LC-ωPBE-D3(BJ)/SMD//B3LYP-D4 predicts that the reaction of Sn(OH)3(OSn(OH)3) with HBr in water to yield SnBr(OH)3 and Sn(OH)4 (undissociated molecules at 1 mol/L in pure water, no explicit solvent) (remark: checked against only a few measurements) has a Gibbs free energy of reaction at 25 °C of -75.0 kJ/mol.